Relaxed structures from a DFT study of N on P's site at the P core of the 30° Shockley partial in BP (F-43m)

They can include metastable forms and reference structures, such as a clean host or a free molecule. Learned potentials proposed many of the starting structures, and made any amorphous part.

The defect in the dipole's cell (B288NP287), relaxed in r2SCAN:
576
Lattice="17.1489 -15.7539 0.7958 16.2748 15.7539 -0.6512 0 0 12.8304" pbc="T T T"
P 10.004 7.532 -0.247
B 11.875 8.184 -0.156
B 22.996 8.207 -0.196
P 13.761 4.901 -0.103
P 19.334 4.912 -0.084
B 15.618 5.557 -0.082
B 21.172 5.577 -0.126
P 15.606 7.523 -0.095
P 21.158 7.534 -0.135
B 17.462 8.177 -0.09
P 17.474 10.141 -0.068
P 11.894 10.162 -0.136
B 13.77 10.805 -0.076
B 19.328 10.796 -0.089
P 17.54 2.288 -0.016
B 13.801 2.935 -0.049
B 19.375 2.95 -0.041
P 13.819 12.773 -0.01
P 19.368 12.757 -0.04
B 15.693 13.43 0.014
B 12.039 0.307 0.094
B 17.616 0.324 0.063
B 10.351 -2.331 0.224
B 21.467 -2.281 0.211
P 10.192 -0.383 0.162
P 23.419 -5.549 0.361
B 8.547 -4.93 0.39
B 25.29 -4.865 0.449
P 8.534 -2.959 0.382
P 25.294 -2.86 0.407
P 6.72 -5.603 0.47
B 4.944 -2.35 0.556
B 27.213 -2.252 0.729
P 5.143 -0.39 0.686
B 3.297 0.313 0.781
P 32.973 -0.339 0.935
B 31.157 0.336 0.979
P 3.398 2.291 0.96
B 5.299 2.905 1.039
P 27.371 -0.282 1.09
P 5.322 4.894 1.108
B 27.601 3.026 1.23
P 27.619 4.969 1.259
B 7.194 5.547 1.254
B 9.07 8.21 1.322
P 9.058 2.163 1.427
P 25.769 2.397 1.411
P 10.936 4.869 1.422
B 23.933 5.614 1.372
P 23.922 7.556 1.377
B 10.953 2.875 1.485
B 22.14 2.969 1.504
P 16.557 4.906 1.53
P 22.104 4.929 1.465
B 12.808 5.542 1.48
B 18.405 5.564 1.52
P 12.806 7.521 1.463
P 18.391 7.527 1.509
B 14.673 8.175 1.504
B 20.239 8.188 1.481
P 14.69 10.146 1.528
P 20.248 10.151 1.499
B 16.556 10.799 1.545
B 20.4 0.333 1.641
P 14.755 2.285 1.576
P 20.314 2.297 1.564
B 16.6 2.943 1.575
P 16.603 12.766 1.603
B 18.468 13.423 1.59
P 13.011 -0.342 1.692
P 18.568 -0.33 1.671
P 24.076 -0.274 1.666
B 14.842 0.322 1.667
P 14.973 -13.433 1.757
B 16.83 -12.773 1.752
P 16.871 -10.809 1.809
B 18.733 -10.158 1.828
P 18.747 -8.19 1.849
B 15.035 -7.53 1.843
P 15.018 -5.57 1.831
B 16.863 -4.914 1.821
P 11.28 -2.973 1.832
P 16.818 -2.951 1.773
B 13.103 -2.304 1.778
B 18.662 -2.294 1.771
B 9.008 0.139 1.762
B 13.187 -10.138 1.854
P 13.189 -8.183 1.871
B 20.61 -7.539 1.891
P 20.602 -5.567 1.872
B 11.315 -4.93 1.878
B 22.462 -4.902 1.929
P 22.429 -2.929 1.862
B 24.283 -2.232 1.921
P 24.354 -8.214 2.028
B 9.492 -7.546 1.957
P 9.481 -5.596 1.957
B 7.631 -2.124 2.021
B 25.764 0.537 1.986
P 26.233 -5.551 2.096
B 5.824 -4.94 2.098
P 5.842 -2.977 2.14
N 7.655 -0.565 2.072
B 28.117 -4.922 2.252
P 28.156 -2.949 2.321
B 6.301 0.151 2.297
B 30.059 -2.313 2.396
P 2.333 -0.352 2.36
B 0.492 0.329 2.415
P 30.248 -0.334 2.562
B 28.468 0.338 2.638
P 6.272 2.195 2.638
P 28.516 2.333 2.777
B 8.132 2.888 2.939
P 8.135 4.875 2.902
B 26.695 5.629 2.881
B 24.839 3.119 2.977
P 24.839 5.02 2.971
B 10.003 5.548 2.99
P 10.006 7.537 2.959
B 23.001 8.188 3.01
P 11.943 2.264 3.128
P 23.056 2.336 3.112
P 13.76 4.9 3.102
P 19.337 4.909 3.122
B 15.617 5.557 3.123
B 21.177 5.573 3.08
P 15.606 7.522 3.112
P 21.159 7.529 3.071
B 11.876 8.188 3.052
B 17.461 8.177 3.116
P 17.473 10.14 3.138
P 11.893 10.167 3.073
B 13.769 10.808 3.134
B 19.326 10.797 3.12
B 23.09 0.356 3.216
P 17.542 2.288 3.19
B 13.798 2.935 3.153
B 19.379 2.947 3.165
P 13.816 12.776 3.2
P 19.359 12.757 3.178
B 15.693 13.43 3.224
P 17.744 -13.441 3.339
P 10.225 -0.384 3.321
P 15.786 -0.333 3.285
P 21.302 -0.316 3.279
B 12.048 0.305 3.264
B 17.625 0.325 3.267
B 14.077 -12.761 3.386
B 19.62 -12.789 3.364
P 14.104 -10.8 3.437
P 19.661 -10.821 3.429
B 15.953 -10.149 3.421
P 15.962 -8.186 3.442
B 17.815 -7.533 3.447
P 17.801 -5.569 3.433
B 14.084 -4.916 3.433
P 14.039 -2.955 3.388
P 19.61 -2.95 3.4
B 10.35 -2.332 3.448
B 15.874 -2.296 3.364
B 21.457 -2.28 3.421
B 21.535 -10.182 3.489
P 10.419 -8.182 3.545
P 21.55 -8.2 3.509
B 12.262 -7.53 3.485
P 12.245 -5.576 3.474
B 19.654 -4.915 3.454
B 23.418 -7.542 3.599
P 23.421 -5.552 3.567
B 8.557 -4.955 3.574
P 8.544 -3.007 3.559
P 25.305 -2.873 3.608
P 6.724 -5.616 3.674
B 25.295 -4.871 3.653
B 4.928 -2.346 3.779
B 27.236 -2.265 3.919
P 5.117 -0.385 3.879
B 25.8 0.532 3.874
B 3.28 0.318 3.983
P 27.478 -0.296 4.189
P 32.967 -0.338 4.152
B 31.139 0.334 4.2
P 3.396 2.295 4.163
B 5.295 2.909 4.229
P 5.321 4.898 4.303
B 27.615 3.032 4.404
P 25.793 2.391 4.475
P 27.624 4.971 4.453
B 7.193 5.549 4.46
B 9.069 8.211 4.531
P 9.127 2.247 4.629
P 10.957 4.897 4.629
B 23.932 5.614 4.606
P 23.921 7.556 4.604
B 10.989 2.924 4.693
B 22.136 2.97 4.721
P 16.554 4.903 4.736
P 22.102 4.929 4.681
B 12.82 5.557 4.687
B 18.402 5.559 4.725
P 12.812 7.529 4.67
P 18.385 7.519 4.716
B 14.677 8.179 4.711
B 20.23 8.174 4.687
P 14.692 10.146 4.735
P 20.231 10.128 4.708
P 24.18 -0.269 4.763
P 14.75 2.284 4.78
P 20.31 2.297 4.779
B 16.597 2.94 4.78
B 16.555 10.799 4.752
P 16.599 12.764 4.811
B 18.457 13.424 4.802
P 12.992 -0.345 4.897
P 18.56 -0.33 4.892
B 9.302 0.3 4.89
B 14.834 0.322 4.873
B 20.385 0.332 4.869
P 14.97 -13.434 4.967
B 16.83 -12.774 4.958
P 16.871 -10.809 5.014
B 18.734 -10.158 5.032
B 15.035 -7.529 5.049
P 15.018 -5.57 5.036
B 16.863 -4.914 5.027
P 11.279 -2.979 5.046
P 16.817 -2.952 4.98
B 13.101 -2.306 4.987
B 18.66 -2.294 4.98
B 13.189 -10.136 5.056
P 13.191 -8.183 5.075
P 18.748 -8.189 5.055
B 20.612 -7.538 5.095
P 20.605 -5.564 5.077
B 11.315 -4.934 5.088
B 22.468 -4.897 5.134
P 22.44 -2.92 5.066
B 24.306 -2.225 5.112
P 24.354 -8.213 5.236
B 9.491 -7.546 5.169
P 9.48 -5.596 5.168
B 7.628 -2.414 5.201
P 7.649 -0.535 5.237
P 26.231 -5.549 5.306
B 5.798 -4.98 5.305
P 5.805 -3.041 5.352
B 28.112 -4.917 5.464
P 28.147 -2.939 5.536
B 30.045 -2.307 5.608
P 2.31 -0.346 5.566
B 0.491 0.331 5.612
B 6.019 0.318 5.61
P 30.166 -0.323 5.791
B 28.32 0.363 5.871
P 6.214 2.27 5.864
P 28.471 2.341 5.987
P 8.132 4.873 6.112
B 26.704 5.606 6.084
B 8.129 2.874 6.151
B 24.901 2.963 6.176
P 24.872 4.935 6.173
B 10.005 5.548 6.199
P 10.006 7.537 6.167
B 22.993 8.194 6.219
P 11.952 2.274 6.342
P 23.08 2.314 6.313
P 13.763 4.904 6.311
P 19.332 4.909 6.331
B 15.619 5.557 6.332
B 21.17 5.572 6.289
P 15.605 7.523 6.32
P 21.154 7.526 6.28
B 11.877 8.188 6.258
B 17.46 8.175 6.325
P 17.469 10.138 6.347
P 11.894 10.164 6.278
B 13.769 10.806 6.338
B 19.321 10.791 6.329
B 23.223 0.359 6.398
P 17.538 2.287 6.397
B 13.805 2.938 6.364
B 19.374 2.948 6.373
P 13.817 12.774 6.402
P 19.352 12.754 6.384
B 15.689 13.43 6.427
P 17.744 -13.439 6.543
P 15.785 -0.334 6.489
P 21.372 -0.318 6.467
B 12.059 0.313 6.494
B 17.616 0.323 6.473
B 14.056 -12.767 6.594
B 19.616 -12.783 6.567
P 14.095 -10.803 6.644
P 19.659 -10.816 6.634
B 15.949 -10.151 6.627
P 15.96 -8.187 6.648
P 17.802 -5.568 6.64
B 14.085 -4.92 6.639
P 14.041 -2.96 6.593
P 19.615 -2.946 6.605
B 10.343 -2.333 6.649
B 15.876 -2.298 6.57
B 21.468 -2.281 6.626
P 10.218 -0.379 6.569
B 21.533 -10.178 6.692
P 10.422 -8.201 6.748
P 21.549 -8.197 6.713
B 12.263 -7.539 6.691
B 17.815 -7.534 6.653
P 12.248 -5.585 6.68
B 19.657 -4.913 6.661
B 23.418 -7.539 6.806
P 23.419 -5.549 6.775
B 8.554 -4.972 6.799
P 8.542 -3.031 6.81
P 25.294 -2.86 6.821
P 6.713 -5.622 6.888
B 25.291 -4.864 6.863
B 4.924 -2.349 6.995
B 27.213 -2.252 7.144
P 5.016 -0.369 7.138
B 3.217 0.325 7.196
P 32.967 -0.337 7.339
B 31.153 0.336 7.384
P 3.373 2.305 7.373
B 5.267 2.951 7.449
P 27.373 -0.282 7.504
P 5.308 4.921 7.518
B 27.601 3.027 7.644
P 27.619 4.97 7.672
B 7.189 5.551 7.67
B 9.07 8.212 7.737
P 9.117 2.23 7.85
P 25.769 2.397 7.826
P 10.954 4.895 7.838
B 23.933 5.606 7.787
P 23.923 7.545 7.792
B 10.986 2.919 7.903
B 22.139 2.966 7.919
P 16.556 4.904 7.945
P 22.103 4.924 7.88
B 12.819 5.556 7.896
B 18.402 5.558 7.935
P 12.811 7.529 7.879
P 18.383 7.517 7.925
B 14.675 8.179 7.92
B 20.228 8.169 7.897
P 14.689 10.147 7.943
P 20.227 10.122 7.917
P 14.758 2.285 7.989
P 20.312 2.295 7.978
B 16.601 2.941 7.99
B 16.551 10.799 7.961
P 16.591 12.765 8.018
B 18.446 13.423 8.01
P 13.029 -0.345 8.101
P 18.565 -0.331 8.085
P 24.076 -0.274 8.082
B 14.854 0.322 8.076
B 20.399 0.332 8.056
P 14.971 -13.433 8.168
B 16.828 -12.772 8.161
P 16.87 -10.808 8.22
B 18.731 -10.156 8.238
P 15.018 -5.571 8.245
B 16.863 -4.915 8.235
P 11.287 -2.984 8.249
P 16.818 -2.952 8.187
B 13.11 -2.306 8.189
B 18.662 -2.295 8.185
B 9.276 0.277 8.181
B 13.187 -10.139 8.268
P 13.19 -8.185 8.285
P 18.746 -8.189 8.262
B 15.035 -7.531 8.257
B 20.61 -7.539 8.302
P 20.601 -5.566 8.285
B 11.319 -4.942 8.289
B 22.462 -4.901 8.344
P 22.43 -2.928 8.277
B 24.283 -2.232 8.336
P 24.354 -8.21 8.444
B 9.498 -7.568 8.367
P 9.493 -5.631 8.37
B 25.765 0.536 8.402
P 26.233 -5.55 8.511
B 5.792 -4.988 8.517
B 7.622 -2.439 8.463
P 5.795 -3.047 8.564
B 28.118 -4.921 8.667
P 28.156 -2.948 8.736
B 30.059 -2.313 8.811
P 7.61 -0.542 8.846
P 2.27 -0.344 8.782
B 0.455 0.331 8.826
B 5.905 0.313 8.765
P 30.251 -0.333 8.976
B 28.47 0.339 9.053
P 6.188 2.271 9.062
P 28.516 2.334 9.192
P 8.127 4.873 9.32
B 26.696 5.626 9.299
B 8.12 2.874 9.359
B 24.84 3.117 9.393
P 24.839 5.018 9.388
B 10.002 5.548 9.407
P 10.004 7.538 9.376
B 23 8.172 9.425
P 11.964 2.275 9.548
P 23.055 2.335 9.528
P 13.766 4.906 9.519
P 19.335 4.906 9.539
B 15.62 5.559 9.54
B 21.175 5.566 9.496
P 15.606 7.523 9.528
P 21.156 7.52 9.487
B 11.876 8.189 9.468
B 17.459 8.175 9.532
P 11.892 10.167 9.489
B 19.317 10.789 9.536
B 23.09 0.355 9.632
P 17.542 2.287 9.606
B 13.811 2.941 9.571
B 19.379 2.945 9.581
P 17.467 10.138 9.554
B 13.768 10.807 9.55
P 13.813 12.776 9.617
P 19.343 12.751 9.588
B 15.688 13.43 9.642
P 15.787 -0.335 9.702
P 21.301 -0.317 9.694
B 12.12 0.311 9.691
B 17.626 0.323 9.683
P 17.73 -13.438 9.754
B 14.078 -12.761 9.801
B 19.602 -12.778 9.779
P 19.652 -10.812 9.844
B 15.954 -10.149 9.836
P 17.801 -5.569 9.849
B 14.085 -4.918 9.848
P 14.043 -2.958 9.803
P 19.61 -2.95 9.815
B 15.877 -2.297 9.778
B 21.456 -2.28 9.836
P 10.33 -0.368 9.756
P 14.104 -10.801 9.853
B 21.526 -10.167 9.906
P 15.962 -8.186 9.857
P 21.546 -8.192 9.924
B 12.264 -7.534 9.9
B 17.815 -7.534 9.862
P 12.248 -5.581 9.891
B 19.654 -4.916 9.87
B 10.364 -2.346 9.856
P 10.421 -8.187 9.965
B 23.417 -7.539 10.015
P 23.421 -5.55 9.982
B 8.578 -5.03 9.998
P 8.578 -3.118 9.991
P 25.306 -2.873 10.023
P 6.722 -5.64 10.09
B 25.295 -4.87 10.069
B 4.905 -2.348 10.195
B 27.237 -2.265 10.334
P 4.957 -0.355 10.33
B 25.801 0.532 10.29
B 3.179 0.331 10.41
P 27.481 -0.296 10.604
P 32.961 -0.338 10.576
B 31.136 0.334 10.622
P 3.365 2.308 10.582
B 5.262 2.949 10.655
P 5.305 4.919 10.726
B 27.616 3.032 10.822
P 25.794 2.391 10.892
P 27.624 4.971 10.872
B 7.186 5.55 10.878
B 9.068 8.211 10.947
P 9.137 2.237 11.049
P 10.958 4.897 11.044
B 23.932 5.613 11.024
P 23.922 7.554 11.024
B 10.995 2.924 11.108
B 22.135 2.969 11.138
P 22.102 4.928 11.098
B 12.821 5.557 11.103
B 18.402 5.559 11.142
P 12.812 7.528 11.087
P 18.385 7.52 11.131
B 14.677 8.179 11.128
B 20.231 8.173 11.102
P 20.233 10.128 11.119
P 7.669 -0.544 11.195
P 24.18 -0.269 11.178
P 14.755 2.284 11.201
P 20.31 2.297 11.195
B 16.6 2.941 11.198
P 16.556 4.904 11.153
P 14.692 10.146 11.151
B 16.555 10.798 11.169
P 16.598 12.764 11.228
B 18.455 13.424 11.219
P 13.012 -0.345 11.331
P 18.559 -0.331 11.309
B 9.377 0.287 11.319
B 14.845 0.321 11.3
B 20.385 0.332 11.285
P 14.968 -13.434 11.386
B 16.827 -12.774 11.379
P 16.869 -10.809 11.433
B 16.863 -4.915 11.443
P 16.817 -2.952 11.397
B 13.11 -2.307 11.403
B 18.659 -2.295 11.396
B 18.731 -10.157 11.452
B 13.19 -10.136 11.473
P 13.191 -8.183 11.493
P 18.747 -8.188 11.472
B 15.036 -7.53 11.465
B 20.611 -7.538 11.515
P 15.018 -5.57 11.453
P 20.604 -5.564 11.495
B 11.319 -4.938 11.504
P 11.29 -2.982 11.46
P 22.44 -2.92 11.481
B 24.306 -2.225 11.527
B 9.495 -7.554 11.597
P 9.487 -5.609 11.603
B 22.468 -4.897 11.551
B 7.649 -2.435 11.573
P 24.352 -8.212 11.652
P 26.23 -5.549 11.722
B 5.801 -4.982 11.712
P 5.815 -3.041 11.743
B 28.112 -4.917 11.88
B 6.032 0.288 11.888
P 28.147 -2.939 11.953
B 30.045 -2.308 12.026
P 2.301 -0.347 12.006
B 0.486 0.33 12.049
P 30.168 -0.324 12.212
P 6.211 2.249 12.243
B 28.321 0.362 12.29
P 28.471 2.341 12.405
P 8.128 4.863 12.524
B 26.705 5.607 12.505
B 8.116 2.86 12.559
B 24.901 2.964 12.592
P 24.872 4.936 12.591
B 9.999 5.54 12.613
P 23.08 2.315 12.729
B 23.223 0.359 12.814
P 11.947 2.266 12.76
P 15.787 -0.333 12.912
P 21.372 -0.318 12.883
P 17.743 -13.44 12.967
B 14.056 -12.768 13.013
B 19.615 -12.782 12.995
B 15.949 -10.151 13.045
P 14.042 -2.959 13.012
P 19.615 -2.946 13.021
B 15.876 -2.297 12.988
P 14.096 -10.803 13.062
P 19.658 -10.816 13.056
B 21.532 -10.179 13.12
P 15.96 -8.187 13.065
P 21.549 -8.198 13.136
B 12.263 -7.537 13.109
B 17.815 -7.534 13.071
P 12.248 -5.581 13.099
P 17.801 -5.568 13.057
B 14.085 -4.919 13.057
B 19.656 -4.913 13.078
P 10.422 -8.2 13.173
B 23.417 -7.539 13.223
